Simulation summary

At the r2SCAN+rVV10 level, Sc7Zr2S11 (P-1) shows a Young's modulus of 143 GPa.
According to r²SCAN, As1 Mn13 Pd7 (Imm2) (remark: the magnetic order is undecided) has a magnetic moment of 0.2 μB/atom.
At the r²SCAN level, Nb3In6Si (C2/m) shows a density of 7.27 g/cm³, an energy above competing phases of 129 meV/atom, a cohesive energy of 3.97 eV/atom and a states at Fermi level of 0.56 per eV per atom.
According to r²SCAN, Nd1 O6 Sc2 Y1 (Pmn2₁) has a formation energy of -3.8 eV/atom.